First-principles data

r2SCAN run on substitutional F at the O site in low-density amorphous InGaZnO4 (ρ = 5.53 g/cm³), fluorine incorporated as fluoride, bridging indium (2.10 Å) and zinc (2.16 Å), defect charge +1 (remark: a learned potential made the glass; it settled at another place or with other bonds) finished: highest harmonic vibrational frequency of the defect atoms (host fixed) = 382 1/cm, AIM charge q(F) of that atom = -0.79 e
r2SCAN run on interstitial oxygen in amorphous gallium zinc oxide (Ga:Zn = 1:2), charge -2, as an oxide ion, with O bonded to Zn at 1.88 Å, Ga at 1.90 Å, Ga at 1.94 Å (remark: a learned potential made the glass) finished: highest harmonic vibrational frequency of the defect atoms (host fixed) = 661 1/cm, AIM charge q(O) of that atom = -1.32 e